DFT results

crystal, space group, system, functional, remark, isotropic ¹⁷⁷Hf hyperfine coupling a [MHz], axial ¹⁷⁷Hf hyperfine coupling b (A∥ = a + 2b) [MHz]
monoclinic hafnium(IV) oxide, P21/c, "W-H pair (W_Hf–H_i), charge 0, spin 1/2, about C1 symmetry, nucleus: Hf with 7 O at 2.04 to 2.26 Å, 3.34 Å from the atom with the most spin", r2SCAN on HSE06 geometries, hardly checked against measurements for such a metal; the isotropic part lacks core polarization, 8.96, -0.26